| compound | symmetry | case | functional | remark | result |
|---|---|---|---|---|---|
| C6H16ClIN2Zn | C2/c, monoclinic | at p = 3 GPa | HSEsol | - | computed electronic band gap 5.94 eV |
| Sc2PdCu2 | I4/mmm, tetragonal | - | r2SCAN meta-GGA | - | density of states within about 0.2 eV of the Fermi energy 0.426 states/eV per atom |
| PtCu2Te6 | P-31m, trigonal | - | r2SCAN meta-GGA | - | density of states within about 0.2 eV of the Fermi energy 0.449 states/eV per atom |
| Sr2CaB6O12 | R-3, rhombohedral | - | WC | - | average electron effective mass 0.55 m_e |
| ordered Mg2SnS1.5Te1.5 | P3m1, trigonal | - | PET-MAD-S 1.6 (machine-learned potential) | - | elastic tensor component C44 33.10 GPa; Poisson's ratio νH in the Hill approximation 0.267; longitudinal wave velocity of the polycrystalline aggregate 4.479 km s⁻¹; aggregate shear-wave velocity VS 2.526 km s⁻¹; ΘD (elastic) 290.6 K |
| Ag | - | - | HSE06 hybrid DFT | - | density of states within about 0.2 eV of the Fermi energy 0.238 states/eV per atom; mean Fermi velocity ⟨vF⟩ 16.08 10⁵ m/s |
| TiCoSi | Pnma, orthorhombic | biaxially strained by -0.8% in the (001) plane | DFT (PBEsol) | - | computed electronic band gap 0.00 eV |
| NbMnSe5 | P21/m, monoclinic | - | PBEsol+DMFT | not the ground state | largest local d moment surviving at long times in the paramagnet 3.541 μ_B; max. instantaneous d moment 3.713 μ_B |